According to PBE, AlIn$_{3}$O$_{6}$ in #8 has a computed VBM–CBM gap of 0.95 eV.